Calculated properties

At the r²SCAN+rVV10 level, CsW₃S₇ (space group C2, #5) shows a ΔHf of -0.95 eV/atom.